With HSE06 hybrid DFT, we obtain for a Be1 Cd1 Hg1 S3(11-20) slab (space group P3m1) (slab thickness = 5.8 Å) a surface energy γ of 0.2 J m⁻².
Calculations on a neutral fluorine vacancy defect (next to 1 Cs and 5 Rb) in Cs1 F5 Rb4 (space group C2/m) (30-atom cell, chemical potentials of the pure elements) with GGA-PBEsol yield a ΔE<sub>f</sub> of 6.0 eV.